Simulation summary

* Si3C2Ge (space group Imm2): LDA (remark: doubtful: it includes the strain energy of another functional's geometry) formation energy per atom 0.14 eV atom⁻¹
* Ge3SiO8 (space group Immm), V_{O}⁰ (site 2 of 3), 36-atom simulation cell: PBE computed largest spacing between adjacent energy levels near the Fermi level 2.213 eV, computed energy of the lowest unoccupied state relative to the highest occupied state 2.213 eV
* In2AlP3(100) surface (space group Imm2), 8.1 Å thick: HSE06@PBE computed minimum direct band gap 2.316 eV
* Ga3Al2As5 (space group Cm), Ge_{Ga} (site 1 of 3), on 1 of 9 sublattice sites: PBEsol (remark: doubtful) energy of substitution 1.18 eV